First-principles data

Compound, Symmetry, Case, Method, Remark, Result
TiW2Mn, P4/nmm, -, AM05, -, electronic DOS in a window of about ±0.4 eV centered on the Fermi energy 0.611 states/eV per atom
Ti4Rh2Pt2CuAg3Al4, I-42m, -, HISS+SOC, -, electronic DOS in a window of about ±0.4 eV centered on the Fermi energy 0.412 states/eV per atom
AuCu2SbS4, Fmm2, -, TM, -, electronic DOS in a window of about ±0.4 eV centered on the Fermi energy 0.241 states/eV per atom
Ce2Fe12Co5, R-3m, "neutral Co monovacancy (13-fold site), 38-atom host supercell", PBEsol, doubtful, electronic DOS in a window of about ±0.4 eV centered on the Fermi energy 1.410 states/eV per atom; spin polarisation in the vicinity of the Fermi level -26.26 %; total spin moment ms of the cell 60.23 μ_B; maximum local spin moment 2.191 μ_B
HfCoSi, Pnma, -, LDA, -, electronic DOS in a window of about ±0.4 eV centered on the Fermi energy 0.693 states/eV per atom
Zr3AlS, Cmcm, "Pb incorporated on the Zr sublattice (15-fold site), 1 out of 18", r²SCAN+SOC, -, electronic DOS in a window of about ±0.4 eV centered on the Fermi energy 0.557 states/eV per atom
Ru2Al3, I4/mmm, "Ga substituting for Ru, 1 in 18", optB88-vdW, -, electronic DOS in a window of about ±0.4 eV centered on the Fermi energy 0.268 states/eV per atom
SnNi2Se3, P-3m1, -, HSE06, -, electronic DOS in a window of about ±0.4 eV centered on the Fermi energy 0.440 states/eV per atom
ScTi2Ga4, I4/mmm, "neutral Ga-on-Sc antisite, 28-atom host supercell", PBEsol, -, electronic DOS in a window of about ±0.4 eV centered on the Fermi energy 0.759 states/eV per atom
MgMo2Si2, P4/mbm, "Ta substituting for Mo, 1 in 12", HLE17, -, electronic DOS in a window of about ±0.4 eV centered on the Fermi energy 0.277 states/eV per atom
FeSi2, P4/mmm, "Nb incorporated on the Si sublattice, 1 out of 16", LDA, -, electronic DOS in a window of about ±0.4 eV centered on the Fermi energy 0.494 states/eV per atom
Sr2MgIr4Sb3, P-4m2, "neutral Mg-on-Sb antisite (4-fold site), 30-atom host supercell", r2SCAN, -, electronic DOS in a window of about ±0.4 eV centered on the Fermi energy 0.456 states/eV per atom